At the r2SCAN level, the (0001) surface of MnNi3 (P63/mmc) (4.0 Å film) (remark: doubtful) shows an average DOS within approximately ±0.2 eV of the Fermi level of 0.791 states/eV per atom and a degree of spin polarisation around E$_F$ of -40.43 %.

According to r2SCAN, a (100)-oriented film of lanthanum zinc arsenide (LaZnAs$_2$) (slab thickness of about 8 Å, indexed in the ordered cell, Zn atoms nearest the surface replaced with Mg) has an average DOS within approximately ±0.2 eV of the Fermi level of 0.482 states/eV per atom.